| Formula | Space group | Theory | Theoretical bandgap [eV] | experiment |
|---|---|---|---|---|
| zinc oxide (ZnO) | P6₃mc, no. 186 | r2SCAN meta-GGA | 1.16 | ZnO (hexagonal, P63mc): band gap = 3.3 eV |